Calculated properties

compound; system; method; remark; ⁶⁷Zn quadrupolar coupling constant C_Q [MHz]
low-density a-InGaZnO4 (ρ = 5.24 g/cm³); Zn atom (bonded to 4 O at 1.90 to 2.02 Å), quenched sample no. 7, free of defects; HSE06 on r2SCAN geometries; "such values missed their lab check; a learned potential made the glass"; 18.5